With r2SCAN on r2SCAN+rVV10 geometries, we obtain for a free-standing (001) film of 6 cation layers cut from polar orthorhombic (Pca21) HfO2 (polar axis c, 1×2 cell, with 2 × (OH⁻ added on the positive face and H⁺ added on the negative face), doped with 2 Dy for Hf and 1 O vacancy per 52 Å² cell, dopants in the outermost cation layer at the polarization's negative face) (remark: the same calculation in r2SCAN+rVV10 missed its lab check; the doped film is only metastable with the dopants in the middle) a segregation energy from the film's middle (negative if favorable) of -0.311 eV per Dy.